Simulation summary

Q: What does WC give for orthorhombic intermetallic Ta4Mo3Ir [Pmmm]?
A: The electronic density of states near the Fermi level (within about 0.2 eV) is 0.567 states/eV per atom.